Computed values

At the DFT-r2SCAN level, Br replacing S (Br_S) (site 2 of 4) in Mg3S4Te2Zn3 in P3m1 (substituted fraction x = 1/12) shows a lattice constant a of 4.122 Å, a lattice constant c of 20.29 Å, a mean distance from the doped site to its 4 nearest neighbours of 2.786 Å and a change in volume per atom of 2.936 %.
At the SCAN+rVV10 level, Ru replacing Fe (Ru_Fe) in CaFeGe2Ir in I-4m2 (substituted fraction x = 1/5) shows a density of states within about 0.4 eV of the Fermi level of 0.506 states/eV per atom, a spin polarisation near the Fermi level of -11.95 %, a net spin moment of the cell of 9.267 μB and a largest spin moment on one atom of 2.572 μB.
At the DFT-HSE06 level, AlAuTi in F-43m shows a lattice constant a of 6.054 Å, a density of 8.137 g/cm³, a mean distance to the nearest neighbour of 2.621 Å and a mean distance from Al to its 4 nearest neighbours of 2.621 Å.
According to DFT-PBEsol, the (100) facet of Fe2Si2U in I4/mmm (3.9 Å thick) (remark: doubtful) has a mean distance to the nearest neighbour of 2.142 Å and a shortest distance between two atoms of 2.060 Å.
According to DFT-HSE06, YNi3Si2 in P6/mmm has a theoretical band gap of 0.00 eV.
According to BEEF-vdW, the (010) facet of C2OZr3 in C2/m (14.7 Å thick) has a work function of 3.02 eV.
At the GAM level, a thin (101)-oriented layer of AlCu4Sc5 (slab thickness ca. 13 Å, Miller indices {510} in the underlying cubic lattice, Ag substitution at the outermost Cu positions) shows a density of states within about 0.2 eV of the Fermi level of 1.011 states/eV per atom, a spin polarisation near the Fermi level of 2.63 % and a largest spin moment on one atom of 0.164 μB.
At the DFT-HSE06 level, the (101) facet of PtRh4Ta5 in P4/mmm (11.2 Å thick) shows a theoretical band gap of 0.00 eV.
At the vdW-DF3-opt1 level, the (10-11) surface of W7Ni6 in R-3m (8.1 Å film) (remark: doubtful: it includes the strain energy of another functional's geometry) shows a surface energy of 3.31 J/m2.
At the DFT-HSE06 level, the (100) facet of EuSn2Zn2 in P4/nmm (6.8 Å thick) (remark: doubtful) shows a density of states within about 0.2 eV of the Fermi level of 0.298 states/eV per atom.
According to DFT-PBEsol, C2FeY2 in C2/m has a theoretical band gap of 0.00 eV.
At the DFT-HSE06 level, C3GeS3Si2Zn3 in P31m shows a theoretical band gap of 2.40 eV.
At the PET-MAD-S 1.6+D3(BJ) (machine-learned potential) level, a free-standing 2D crystal of GeS4Se6Sn4 in Cm (1L) shows a cleavage energy of 0.30 J/m2.
At the r2SCAN+rVV10 level, a neutral O interstitial in Ru3PtNi3Ge4 in P3m1 (33-atom cell, from the pure elements) (remark: doubtful: a reported test of magnetic order or of stability may not show what is said of it) shows a defect formation energy of -1.85 eV.
According to DFT-HSE06, the (11-20) facet of LaSSeTl in R3m (4.3 Å thick) has a surface energy of 0.43 J/m2.
At the DFT-PBEsol level, the (010) facet of Al2Ga3P4Sb in Cm (3.9 Å thick) shows an electron affinity of 3.81 eV.
Experiment gives F6FeZr (Fm-3m) a = 8.086 Å (ordered ReO3 type, cubic, 298 K). According to DFT-r2SCAN, ordered ReO3-type F6FeZr has a lattice constant a of 8.108 Å.
According to DFT-PBEsol, the (100) facet of CuInNi2 in I4/mmm (3.8 Å thick) has a density of states within about 0.2 eV of the Fermi level of 0.856 states/eV per atom.
At the DFT-HSE06 level, the (100) facet of As3GaIn2 in Cmc21 (12.3 Å thick) shows a surface energy of 0.48 J/m2.
At the TM level, Ag5La in P6/mmm shows a density of states within about 0.4 eV of the Fermi level of 0.627 states/eV per atom.
At the r2SCAN+D3(BJ) level, Te replacing S (Te_S) in 2H-gallium monosulfide (substituted fraction x = 1/16) shows a lattice constant a of 3.608 Å and a mean distance from the doped site to its 3 nearest neighbours of 2.587 Å.
According to r2SCAN-L, a neutral Ga vacancy (V_Ga) (site 2 of 3) in Ga8RhSc2 in Cmmm (33 atoms per supercell, pure elements as reference) (remark: doubtful: it includes the strain energy of another functional's geometry) has a defect formation energy of 0.85 eV.
At the BEEF-vdW level, Zr substituting for Cu in PtCu3 in Pm-3m (1 in 24) shows a density of states within about 0.4 eV of the Fermi level of 0.313 states/eV per atom.
At the HSE06+D3(BJ) level, neutral Se on the Ga site (Se_Ga) (site 1 of 4) in Al4Ga4SSe7 in P3m1 (48 atoms per supercell, pure elements as reference) (remark: doubtful: it includes the strain energy of another functional's geometry) shows a defect formation energy of 2.72 eV.